[DFT (PBE)] CaAl2Si2-type Cd2BaAs2 [P-3m1, no. 164]: net magnetic moment μ = 0.00 Bohr magnetons per atom